Calculated properties

Calculations on Ta5Se4 (I4/m, No. 87) with DFT-PBEsol yield a formation energy of -0.55 eV per atom. With r2SCAN+rVV10, we obtain for Pb3GeSe4 (Pm, No. 6) (P1 order) a formation energy of -0.37 eV per atom. Calculations on Au7Ag2In2 (C2/m) with WC (remark: doubtful: it includes the strain energy of another functional's geometry) yield a formation energy of -0.03 eV per atom. With DFT-HSE06, we obtain for Cs2MgSi (Cmcm, No. 63) (remark: doubtful: it includes the strain energy of another functional's geometry) a formation energy of 0.08 eV per atom. With DFT-r2SCAN, we obtain for BaSnTi2O6 (Cm) a formation energy of -2.96 eV per atom. With BEEF-vdW, we obtain for Ru5NiSi6 (C2/m) (remark: doubtful: it includes the strain energy of another functional's geometry) a formation energy of -0.50 eV per atom. With r2SCAN+D3(BJ), we obtain for C18H22P2O4 (P-1, No. 2) a formation energy of -0.25 eV per atom. Calculations on NiAl2Se4 (C2/m, No. 12) with BEEF-vdW (remark: not the ground state; doubtful) yield a formation energy of -0.53 eV per atom. Calculations on Al8N7As (Fmm2) with DFT-PBEsol yield a formation energy of -1.20 eV per atom. With DFT-HSE06, we obtain for Fe6AlSnC2 (Fm-3m) (remark: doubtful: it includes the strain energy of another functional's geometry) a formation energy of 0.22 eV per atom. Calculations on Y2CrRu2 (Immm, No. 71) with MACE-MPA-0 (machine-learned potential) (remark: doubtful: it relaxed to a cell whose proportions differ from the given one's by over 8%) yield a formation energy of -0.18 eV per atom. With DFT-r2SCAN, we obtain for AuBiF6 (Fm-3m) a formation energy of -1.72 eV per atom. Calculations on Ru7Ga3 (C2/m) with DFT-HSE06 yield a formation energy of -0.09 eV per atom. Calculations on Sr4OSe3 (P4/mmm, No. 123) with DFT-HSE06 yield a formation energy of -2.22 eV per atom. Calculations on Sc2Zr3Co2 (C2/m, No. 12) with DFT-r2SCAN yield a formation energy of -0.16 eV per atom. Calculations on In4GaPSb4 (Imm2) with DFT (LDA) (remark: doubtful: it includes the strain energy of another functional's geometry) yield a formation energy of -0.09 eV per atom.